Calculated properties

Q: What does r2SCAN give for MgV2Ir3 (P4/mmm, No. 123)?
A: The absorption of a small sphere in water (400 to 700 nm) is 10 μm²/μm³ and the absorption of a small sphere in water (700 to 1350 nm) is 3.8 μm²/μm³.

Task: estimate the r2SCAN result for Cu6GaGe (Pmm2, No. 25).
Answer: wavelength (dip in reflectance) 540 nm and reflectance (dip in reflectance) 42 %

Task: estimate the r2SCAN result for BaIr2GaB (I4mm, No. 107).
Answer: interband ε2 (3 eV) 16 and interband ε2 (5 eV) 5.6

Task: estimate the r2SCAN result for Zr4CuZn (P4/mcc, No. 124).
Answer: absorption of a small sphere in water (400 to 700 nm) 17 μm²/μm³ and absorption of a small sphere in water (700 to 1350 nm) 3.9 μm²/μm³

Task: estimate the r2SCAN result for GaRhO3 (Cmc21, No. 36).
Answer: r2SCAN gap without the coupling 1.72 eV

Q: What does r2SCAN give for SrMgIn (Pnma, No. 62)?
A: The volume is 30.5 Å³ per atom.

Q: What does r2SCAN give for MgCr2HfS6 (R3, No. 146)?
A: The mean Bader basin volume (Mg) is 5.6 Å³, the mean Bader basin volume (Cr) is 10.0 Å³, the mean Bader basin volume (Hf) is 12.2 Å³ and the mean Bader basin volume (S) is 25.2 Å³.

Task: estimate the r2SCAN result for CaZr3Rh4 (R-3m, No. 166).
Answer: formation energy -0.74 eV per atom

Q: What does r2SCAN give for Sr8Al (I4/mmm, No. 139)?
A: The interband ε2 (3 eV) is 3.5 and the interband ε2 (5 eV) is 1.5.

Task: estimate the r2SCAN result for Nb5Ga2Sn (Fmmm, No. 69).
Answer: mean Bader charge (Nb) 0.58 e, mean Bader charge (Ga) -0.95 e and mean Bader charge (Sn) -0.99 e

Q: What does r2SCAN give for V4InC2S (P-6m2, No. 187)?
A: The permittivity at 633 nm (ε1) is 1.8 and the permittivity at 633 nm (ε2) is 19.

Task: estimate the r2SCAN result for LaAg2SnSi (I4mm, No. 107).
Answer: width of hyperbolic range 0.00 eV and mean interband ε2 from 800 to 2500 nm 28

Q: What does r2SCAN give for Ba2YRhO6 (Fm-3m)?
A: The Curie temperature is 257 K, the mean field temperature is 328 K, the Curie Weiss temperature is 328 K and the magnon bandwidth is 119 meV.

Q: What does r2SCAN+rVV10 give for NaBiPaS4 (Imma)?
A: The electron density of states mass is 6.4 m_e, the effective density of conduction states at 300 K is 4.1e+20 per cm³, the distance to the next conduction band of its spin is 0.00 eV, the hole density of states mass is 25 m_e, the effective density of valence states at 300 K is 3.2e+21 per cm³ and the distance to the next valence band of its spin is 0.00 eV.

Task: estimate the r2SCAN result for Ba2NiIrGa6 (R-3m, No. 166).
Answer: formation energy -0.52 eV per atom

Task: estimate the r2SCAN result for Au2Zn (I4/mmm).
Answer: resistivity times mean free path along worst axis 9.41 ×10⁻¹⁶ Ω m²